DFT results

According to DFT-r2SCAN, Ta$_5$NbN$_3$ (space group #8) has a volume of 13.4 Å3/atom.
According to DFT-PBE, Pd$_2$Ge (space group #194) (at 5 GPa) has a computed band-gap energy of 0.00 eV.